Task: estimate the DFT (PBEsol) result for a substitutional S impurity at the P site (4-fold site) in InBP2 (No. 160) (1 in 14).
Answer: density of states N(E) averaged over approximately EF ± 0.4 eV 0.190 states/eV per atom

Task: estimate the PW91 result for a substitutional Sb impurity at the Pt site in PtSeTe (No. 156) (25% Sb).
Answer: density of states N(E) averaged over approximately EF ± 0.4 eV 0.397 states/eV per atom

Q: What does DFT (PBEsol) give for a neutral Si vacancy (site 1 of 4) in W3MoSi8 (P2/m) (24-atom cell)?
A: The density of states N(E) averaged over approximately EF ± 0.4 eV is 0.367 states/eV per atom.

Task: estimate the PBE+D3(BJ) result for neutral H in an interstitial position in MoAs2 (No. 139) (27-atom cell).
Answer: density of states N(E) averaged over approximately EF ± 0.4 eV 0.633 states/eV per atom

Q: What does DFT (PBE) give for Zn substituting for Al (site 1 of 5) in WMoAl10 (P312) (3.33% Zn)?
A: The density of states N(E) averaged over approximately EF ± 0.4 eV is 0.209 states/eV per atom.

Task: estimate the RPBE result for a substitutional Cd impurity at the Al site (site 5 of 5) in RuCu4Al10 (No. 166) (10% Cd).
Answer: density of states N(E) averaged over approximately EF ± 0.4 eV 0.344 states/eV per atom

Task: estimate the PBE+D3(BJ) result for Nb substituting for Pt in 1T-PtSe2 (P-3m1) (under +2.4% of biaxial strain in the (0001) plane, 1 in 9).
Answer: density of states N(E) averaged over approximately EF ± 0.4 eV 0.340 states/eV per atom

Q: What does DFT (PBEsol) give for a neutral vacant N site (site 3 of 3) in YSc5N6 (No. 164) (36-atom cell)?
A: The density of states N(E) averaged over approximately EF ± 0.4 eV is 0.139 states/eV per atom.

Q: What does r2SCAN meta-GGA give for IrRu2Fe6Ni3 (No. 65) (remark: doubtful: the average over energy may be far from the value at the Fermi level itself, and can even change the other way)?
A: The density of states N(E) averaged over approximately EF ± 0.4 eV is 0.956 states/eV per atom and the spin polarization P close to the Fermi level is -33.01 %.

Q: What does revPBE give for a substitutional Mg impurity at the Bi site in NaYBi (No. 139) (25% Mg)?
A: The density of states N(E) averaged over approximately EF ± 0.4 eV is 0.656 states/eV per atom.

Task: estimate the WC result for BaReO3 (No. 221).
Answer: density of states N(E) averaged over approximately EF ± 0.4 eV 0.568 states/eV per atom

Q: What does DFT (PBE) give for Sb substituting for Sn (site 1 of 2) in AuSn2 (Pbca) (1 in 16) (remark: doubtful: the average over energy may be far from the value at the Fermi level itself, and can even change the other way)?
A: The density of states N(E) averaged over approximately EF ± 0.4 eV is 0.332 states/eV per atom.

Q: What does r2SCAN meta-GGA give for a substitutional Zr impurity at the Hf site in HfNbC2 (No. 123) (1 in 8)?
A: The density of states N(E) averaged over approximately EF ± 0.4 eV is 0.261 states/eV per atom.

Q: What does r2SCAN meta-GGA give for Ta2Se3S (No. 156)?
A: The density of states N(E) averaged over approximately EF ± 0.4 eV is 0.463 states/eV per atom.

Q: What does r2SCAN meta-GGA give for a substitutional Sb impurity at the Ga site in A15 Nb3Ga (1 in 8)?
A: The density of states N(E) averaged over approximately EF ± 0.4 eV is 1.160 states/eV per atom.

Q: What does DFT-LDA give for neutral C in an interstitial position in MnTe (No. 194) (32-atom cell) (remark: not the ground state)?
A: The density of states N(E) averaged over approximately EF ± 0.4 eV is 0.832 states/eV per atom, the spin polarization P close to the Fermi level is -28.68 %, the net spin magnetization integrated over the cell is 59.31 Bohr magnetons and the largest on-site spin moment is 4.029 Bohr magnetons.